Relaxed structures from a DFT study of the etch step (*N)(*O)2SiF + H2O(g) → (*O)2SiF(OH) + *NH (H2O breaking the Si-N back bond) on amorphous Si2N2O with 1.7 NH2, 3.4 OH and 3.4 NH per nm²

They can include metastable forms, forms that only their symmetry keeps from distorting, and reference structures, such as a clean host or a free molecule. Many lattices were held, and may come from another functional. Learned potentials proposed many of the starting structures, and made any amorphous part.

A slab (1 F, 24 H, 37 N, 19 O and 35 Si atoms), relaxed in r2SCAN+rVV10 with the first 43 atoms held:
116
Lattice="10.922 0 0 0.0679 10.7905 0 0 0 25" pbc="T T F"
H 0.708 9.594 6
H 10.115 7.177 6.79
N 0.896 10.101 6.853
H 7.609 5.787 6.981
H 4.85 7.588 7.139
H 3.106 3.447 7.18
H 0.412 4.178 7.151
H 6.426 8.573 7.28
H 3.903 5.499 7.486
H 7.761 3.693 7.649
O 9.733 1.228 7.785
H 4.053 0.94 7.923
N 7.094 8.241 7.956
Si 10.594 10.637 7.956
N 2.712 3.195 8.079
Si 4.576 6.609 8.206
Si 7.427 6.565 8.23
Si 10.137 7.73 8.165
N 9.49 9.339 8.226
N 7.232 0.273 8.261
Si 1.631 9.395 8.302
H 3.095 9.39 8.338
N 7.762 3.069 8.437
Si 1.142 3.917 8.402
H 6.286 0.528 8.525
Si 8.35 1.501 8.583
N 0.922 7.84 8.628
Si 3.59 1.934 8.909
Si 7.85 9.495 8.861
N 6.018 6.035 9.082
N 8.939 6.819 9.06
N 0.775 10.541 9.269
N 3.588 7.161 9.469
O 0.424 2.97 9.571
N 1.164 5.246 9.554
Si 1.85 6.815 9.665
O 4.874 2.335 9.835
O 2.588 1.441 10.069
Si 8.107 3.356 10.133
N 8.503 1.684 10.305
N 9.365 4.446 10.44
Si 9.002 6.091 10.548
Si 0.161 4.258 10.594
Si 1.456 0.441 10.61
N 7.648 9.65 10.608
Si 6.158 5.459 10.725
N 6.685 3.826 10.951
Si 7.761 0.53 11.238
Si 3.835 7.167 11.185
Si 5.563 2.568 11.301
O 10.339 6.604 11.289
N 2.105 7.258 11.346
O 2.455 10.037 11.268
N 7.518 6.307 11.383
O 4.785 5.868 11.491
N 0.419 1.033 11.888
N 6.266 1.101 11.945
O 4.416 8.358 12.13
Si 1.81 8.783 12.064
N 0.139 9.111 12.078
N 0.423 4.005 12.326
Si 7.958 9.215 12.321
O 4.668 3.348 12.394
Si 10.427 7.642 12.548
N 8.79 10.734 12.521
Si 10.452 10.611 12.682
Si 0.851 2.397 12.872
Si 7.998 6.421 13.017
N 8.826 7.918 12.96
N 2.483 2.188 13.238
Si 5.934 0.2 13.432
N 6.644 9.349 13.43
Si 3.664 3.36 13.641
Si 4.013 8.971 13.644
Si 10.772 5.081 13.69
N 9.014 5.187 13.745
N 0.384 6.747 13.687
N 2.334 8.676 13.705
N 4.341 10.679 13.737
O 3.148 4.815 14.115
O 0.061 2.119 14.307
N 6.887 6.463 14.296
O 10.643 10.461 14.318
Si 3.214 1.076 14.375
O 6.66 1.065 14.623
Si 6.462 8.117 14.722
Si 1.391 7.678 14.76
N 4.789 8.215 14.949
N 4.144 2.401 14.971
Si 7.825 5.166 15.029
O 6.933 3.786 15.056
Si 0.358 0.807 15.246
N 0.588 4.585 15.156
N 2.022 0.502 15.425
H 4.261 7.468 15.399
H 0.317 3.68 15.515
Si 2.226 5.024 15.481
H 10.773 9.086 15.492
Si 7.099 2.266 15.569
H 4.774 2.494 15.749
N 2.355 6.691 15.781
F 8.653 2.094 15.863
O 0.503 8.479 15.874
O 7.351 8.528 16.029
H 2.287 10.495 16.018
H 7.853 7.794 16.415
H 3.072 3.32 16.57
N 8.457 5.539 16.564
H 9.464 5.646 16.624
O 10.722 0.834 16.759
O 2.754 4.209 16.782
H 2.202 6.937 16.754
H 9.781 0.998 16.862
O 6.326 2.19 17.003
H 6.185 1.311 17.369
H 8.094 5.091 17.394

A slab (1 F, 24 H, 37 N, 19 O and 35 Si atoms), relaxed in r2SCAN+rVV10 with the first 43 atoms held:
116
Lattice="10.922 0 0 0.0679 10.7905 0 0 0 25" pbc="T T F"
H 0.708 9.594 6
H 10.115 7.177 6.79
N 0.896 10.101 6.853
H 7.609 5.787 6.981
H 4.85 7.588 7.139
H 3.106 3.447 7.18
H 0.412 4.178 7.151
H 6.426 8.573 7.28
H 3.903 5.499 7.486
H 7.761 3.693 7.649
O 9.733 1.228 7.785
H 4.053 0.94 7.923
N 7.094 8.241 7.956
Si 10.594 10.637 7.956
N 2.712 3.195 8.079
Si 4.576 6.609 8.206
Si 7.427 6.565 8.23
Si 10.137 7.73 8.165
N 9.49 9.339 8.226
N 7.232 0.273 8.261
Si 1.631 9.395 8.302
H 3.095 9.39 8.338
N 7.762 3.069 8.437
Si 1.142 3.917 8.402
H 6.286 0.528 8.525
Si 8.35 1.501 8.583
N 0.922 7.84 8.628
Si 3.59 1.934 8.909
Si 7.85 9.495 8.861
N 6.018 6.035 9.082
N 8.939 6.819 9.06
N 0.775 10.541 9.269
N 3.588 7.161 9.469
O 0.424 2.97 9.571
N 1.164 5.246 9.554
Si 1.85 6.815 9.665
O 4.874 2.335 9.835
O 2.588 1.441 10.069
Si 8.107 3.356 10.133
N 8.503 1.684 10.305
N 9.365 4.446 10.44
Si 9.002 6.091 10.548
Si 0.161 4.258 10.594
Si 1.457 0.44 10.607
N 7.649 9.658 10.612
Si 6.159 5.461 10.726
N 6.686 3.827 10.954
Si 3.836 7.172 11.185
Si 7.766 0.537 11.254
Si 5.563 2.568 11.298
O 10.338 6.602 11.293
N 2.105 7.255 11.347
O 2.452 10.037 11.271
N 7.519 6.309 11.38
O 4.79 5.879 11.495
N 0.418 1.035 11.878
N 6.272 1.115 11.971
O 4.406 8.368 12.131
Si 1.809 8.781 12.066
N 0.138 9.106 12.074
O 4.614 3.361 12.333
N 0.42 4.013 12.324
Si 7.956 9.215 12.326
N 8.798 10.73 12.533
Si 10.423 7.642 12.551
Si 10.462 10.609 12.681
Si 0.84 2.402 12.857
Si 7.99 6.42 13.018
N 8.823 7.915 12.964
N 2.464 2.199 13.263
N 6.638 9.343 13.43
Si 5.939 0.201 13.462
Si 3.666 3.363 13.617
Si 4.007 8.979 13.647
Si 10.748 5.081 13.69
N 8.993 5.176 13.747
N 0.374 6.745 13.697
N 2.327 8.679 13.712
N 4.332 10.687 13.741
O 3.143 4.795 14.147
O 0.021 2.134 14.279
N 6.865 6.457 14.279
O 10.718 10.462 14.31
Si 3.241 1.107 14.388
O 6.695 1.001 14.67
Si 6.455 8.11 14.719
Si 1.391 7.674 14.766
N 4.33 2.394 14.88
O 6.848 3.79 15.036
Si 7.773 5.138 15.016
N 4.781 8.219 14.95
Si 0.36 0.848 15.238
N 0.558 4.57 15.162
H 4.257 7.47 15.399
N 2.042 0.631 15.496
H 0.266 3.656 15.479
Si 2.191 5.004 15.484
H 10.79 9.088 15.523
Si 6.851 2.278 15.625
H 4.264 2.741 15.829
N 2.347 6.668 15.785
O 0.518 8.473 15.895
O 7.353 8.497 16.027
F 8.394 2.125 16.105
H 2.317 10.677 16.154
H 7.813 7.742 16.423
N 8.394 5.512 16.559
H 9.397 5.645 16.617
O 10.643 0.931 16.714
H 9.699 1.14 16.735
O 2.734 4.169 16.779
H 2.182 6.917 16.756
O 6.043 2.244 17.044
H 2.288 3.348 17.01
H 8.059 5.006 17.368
H 6.189 1.464 17.586

A slab (1 F, 24 H, 37 N, 19 O and 35 Si atoms), relaxed in r2SCAN+rVV10 with the first 43 atoms held:
116
Lattice="10.922 0 0 0.0679 10.7905 0 0 0 25" pbc="T T F"
H 0.708 9.594 6
H 10.115 7.177 6.79
N 0.896 10.101 6.853
H 7.609 5.787 6.981
H 4.85 7.588 7.139
H 3.106 3.447 7.18
H 0.412 4.178 7.151
H 6.426 8.573 7.28
H 3.903 5.499 7.486
H 7.761 3.693 7.649
O 9.733 1.228 7.785
H 4.053 0.94 7.923
N 7.094 8.241 7.956
Si 10.594 10.637 7.956
N 2.712 3.195 8.079
Si 4.576 6.609 8.206
Si 7.427 6.565 8.23
Si 10.137 7.73 8.165
N 9.49 9.339 8.226
N 7.232 0.273 8.261
Si 1.631 9.395 8.302
H 3.095 9.39 8.338
N 7.762 3.069 8.437
Si 1.142 3.917 8.402
H 6.286 0.528 8.525
Si 8.35 1.501 8.583
N 0.922 7.84 8.628
Si 3.59 1.934 8.909
Si 7.85 9.495 8.861
N 6.018 6.035 9.082
N 8.939 6.819 9.06
N 0.775 10.541 9.269
N 3.588 7.161 9.469
O 0.424 2.97 9.571
N 1.164 5.246 9.554
Si 1.85 6.815 9.665
O 4.874 2.335 9.835
O 2.588 1.441 10.069
Si 8.107 3.356 10.133
N 8.503 1.684 10.305
N 9.365 4.446 10.44
Si 9.002 6.091 10.548
Si 0.161 4.258 10.594
Si 1.456 0.44 10.611
N 7.647 9.655 10.606
Si 6.161 5.462 10.727
N 6.686 3.828 10.952
Si 7.759 0.537 11.246
Si 3.834 7.164 11.186
Si 5.561 2.572 11.303
O 10.335 6.614 11.288
N 2.103 7.257 11.345
O 2.455 10.036 11.271
N 7.52 6.316 11.384
O 4.787 5.869 11.492
N 0.414 1.029 11.887
N 6.27 1.111 11.967
O 4.412 8.351 12.137
Si 1.815 8.781 12.069
N 0.144 9.11 12.093
N 0.422 4.005 12.321
Si 7.957 9.212 12.31
O 4.644 3.354 12.372
N 8.787 10.731 12.525
Si 10.434 7.638 12.555
Si 10.45 10.61 12.684
Si 0.845 2.399 12.864
Si 8.011 6.427 13.016
N 8.833 7.927 12.975
N 2.473 2.182 13.236
Si 5.928 0.189 13.446
N 6.638 9.336 13.41
Si 3.66 3.351 13.635
Si 10.768 5.076 13.695
N 9.018 5.192 13.736
N 0.393 6.736 13.685
N 2.335 8.664 13.711
Si 4.011 8.959 13.653
N 4.332 10.665 13.737
O 3.154 4.807 14.119
O 0.037 2.122 14.291
N 6.884 6.466 14.285
O 10.627 10.47 14.331
Si 3.208 1.069 14.37
O 6.654 0.989 14.684
Si 6.453 8.115 14.705
O 6.965 3.704 14.773
Si 1.395 7.661 14.765
N 4.162 2.381 14.944
Si 7.768 5.123 14.977
N 4.789 8.201 14.961
N 0.597 4.563 15.148
Si 0.347 0.83 15.247
N 2.008 0.519 15.428
H 4.264 7.445 15.399
H 10.875 9.164 15.405
Si 7.065 2.278 15.517
H 0.321 3.661 15.507
Si 2.228 5.007 15.483
H 4.75 2.468 15.757
N 2.349 6.673 15.79
O 0.492 8.487 15.848
F 8.609 2.146 15.91
H 8.231 8.777 15.883
O 7.314 8.53 16.039
H 2.283 10.553 16.07
H 3.03 3.28 16.585
N 8.132 5.317 16.626
O 10.698 0.871 16.754
O 2.767 4.19 16.78
H 2.2 6.921 16.764
H 9.765 1.077 16.856
O 6.248 2.287 16.929
H 8.937 4.833 17.002
H 8.13 6.276 16.954
H 6.375 3.08 17.463

A slab (1 F, 24 H, 37 N, 19 O and 35 Si atoms), relaxed in r2SCAN+rVV10 with the first 43 atoms held:
116
Lattice="10.922 0 0 0.0679 10.7905 0 0 0 25" pbc="T T F"
H 0.708 9.594 6
H 10.115 7.177 6.79
N 0.896 10.101 6.853
H 7.608 5.787 6.981
H 4.85 7.588 7.139
H 3.106 3.447 7.18
H 0.412 4.178 7.15
H 6.426 8.573 7.28
H 3.903 5.499 7.486
H 7.761 3.693 7.649
O 9.733 1.228 7.785
H 4.053 0.94 7.923
N 7.094 8.241 7.956
Si 10.594 10.637 7.956
N 2.712 3.195 8.079
Si 4.576 6.609 8.206
Si 7.427 6.565 8.23
Si 10.137 7.73 8.165
N 9.49 9.339 8.226
N 7.232 0.273 8.261
Si 1.631 9.395 8.302
H 3.095 9.39 8.338
N 7.762 3.068 8.436
Si 1.142 3.917 8.402
H 6.286 0.528 8.525
Si 8.35 1.5 8.583
N 0.922 7.84 8.628
Si 3.59 1.934 8.909
Si 7.85 9.495 8.861
N 6.018 6.035 9.082
N 8.939 6.819 9.06
N 0.775 10.541 9.269
N 3.588 7.161 9.469
O 0.424 2.97 9.571
N 1.164 5.246 9.554
Si 1.85 6.815 9.665
O 4.874 2.335 9.835
O 2.588 1.441 10.069
Si 8.107 3.356 10.133
N 8.503 1.684 10.304
N 9.365 4.446 10.44
Si 9.002 6.091 10.548
Si 0.161 4.258 10.594
Si 1.455 0.442 10.61
N 7.647 9.651 10.608
Si 6.158 5.46 10.725
N 6.685 3.826 10.951
Si 7.761 0.532 11.239
Si 3.835 7.168 11.185
Si 5.562 2.569 11.302
O 10.339 6.605 11.289
N 2.105 7.258 11.345
O 2.455 10.038 11.268
N 7.518 6.307 11.383
O 4.786 5.87 11.492
N 0.418 1.033 11.888
N 6.266 1.103 11.947
O 4.416 8.36 12.128
Si 1.81 8.783 12.064
N 0.139 9.111 12.08
N 0.423 4.005 12.326
Si 7.958 9.216 12.322
O 4.665 3.35 12.392
Si 10.427 7.642 12.548
N 8.79 10.735 12.521
Si 10.452 10.611 12.683
Si 0.851 2.397 12.871
Si 7.998 6.421 13.016
N 8.826 7.918 12.961
N 2.483 2.188 13.237
Si 5.935 0.201 13.435
N 6.645 9.35 13.432
Si 3.663 3.36 13.641
Si 4.013 8.971 13.643
Si 10.772 5.08 13.69
N 9.014 5.187 13.745
N 0.384 6.746 13.687
N 2.334 8.677 13.705
N 4.342 10.679 13.739
O 3.146 4.814 14.117
O 0.059 2.121 14.306
N 6.885 6.462 14.293
O 10.644 10.463 14.319
Si 3.214 1.077 14.374
O 6.665 1.063 14.627
Si 6.461 8.115 14.722
Si 1.391 7.678 14.76
N 4.788 8.214 14.948
N 4.148 2.4 14.967
Si 7.823 5.166 15.027
O 6.93 3.787 15.055
Si 0.358 0.811 15.247
N 0.588 4.584 15.157
N 2.022 0.507 15.427
H 4.26 7.467 15.398
H 0.312 3.683 15.521
Si 2.225 5.025 15.483
H 10.776 9.09 15.488
Si 7.094 2.268 15.573
H 4.763 2.5 15.755
N 2.354 6.691 15.781
F 8.647 2.102 15.878
O 0.502 8.48 15.873
O 7.349 8.519 16.032
H 2.289 10.503 16.025
H 7.85 7.782 16.413
H 3.049 3.318 16.596
N 8.457 5.542 16.561
H 9.463 5.654 16.618
O 10.72 0.84 16.759
O 2.752 4.217 16.789
H 2.204 6.938 16.754
H 9.78 1.009 16.859
O 6.315 2.195 17.005
H 6.184 1.318 17.378
H 8.098 5.096 17.393
